bixbyite In2O3 [Ia-3], Os substitutional on In (Os_In), charge +3, spin 1, on the In site with 6 O at a mean 2.19 Å, about C2 symmetry, nucleus: Os with 6 O at 1.85 to 2.08 Å, part of the defect and with the most spin
functional: DD-PBE0 on HSE06 geometries
remark: transition-metal guests' couplings missed their lab check; much of the isotropic part may be the PAW potential's error; the PAW potential made test molecules' isotropic parts too large; the orbital term is left out, and may be large; the isotropic part lacks core polarization
isotropic ¹⁸⁹Os hyperfine coupling a: -314 MHz